Calculated properties

InTi2N3 (10-10) surface (P-3m1, #164), 10.6 Å slab by GGA-PBEsol -> calculated bandgap 0.0 eV
Hf6C5 (110) surface (C2/m, #12), 14.1 Å slab by GGA-PBEsol -> DOS within ~0.2 eV of EF 0.358 states/eV per atom